## α-Al$_2$O$_3$, carbon-gallium pair (C$_{\mathrm{O}}$–Ga$_{\mathrm{Al}}$), charge 0, spin 1, about C1 symmetry, nucleus: O with 4 Al at 1.86 to 1.99 Å, 2.73 Å from the atom with the most spin, mean of 2 alike
r²SCAN on HSE06 geometries results
remark: in a test radical the isotropic part was over 25% off the all-electron value
¹⁷O Fermi contact term: -13.1 MHz
uniaxial hyperfine constant b of the oxygen-17 nucleus (A∥ = a + 2b): -3.60 MHz

## monoclinic ZrO$_2$ (space group P2$_1$/c, monoclinic), nickel replacing zirconium (Ni$_{\mathrm{Zr}}$), charge +2, spin 1, about C1 symmetry, nucleus: O with 3 Zr at 2.03 to 2.21 Å, 2.79 Å from the atom with the most spin
r²SCAN on HSE06 geometries results
remark: a lower, rearranged state exists; in a test radical the isotropic part was over 25% off the all-electron value
¹⁷O Fermi contact term: -5.79 MHz
uniaxial hyperfine constant b of the oxygen-17 nucleus (A∥ = a + 2b): -4.86 MHz

## monoclinic HfO$_2$, tungsten-yttrium pair (W$_{\mathrm{Hf}}$–Y$_{\mathrm{Hf}}$), charge 0, spin 1/2, about C1 symmetry, nucleus: O with 1 W at 2.11 Å and 3 Hf at 2.17 to 2.27 Å, 2.11 Å from the atom with the most spin
PBEsol on HSE06 geometries results
¹⁷O Fermi contact term: 0.26 MHz
uniaxial hyperfine constant b of the oxygen-17 nucleus (A∥ = a + 2b): -4.86 MHz
¹⁷O nuclear quadrupole coupling e²Qq/h: -2.17 MHz
N↑ − N↓ in the atom's Voronoi cell: 0.042 electrons

## quartz (SiO$_2$) (space group P3$_2$21, trigonal), hafnium-nitrogen pair (Hf$_{\mathrm{Si}}$–N$_{\mathrm{O}}$), charge +2, spin 1/2, about C1 symmetry, nucleus: O with 2 Si at 1.58 to 1.64 Å, 2.76 Å from the atom with the most spin
r²SCAN on HSE06 geometries results
remark: in a test radical the isotropic part was over 25% off the all-electron value
¹⁷O Fermi contact term: -5.46 MHz
uniaxial hyperfine constant b of the oxygen-17 nucleus (A∥ = a + 2b): -4.71 MHz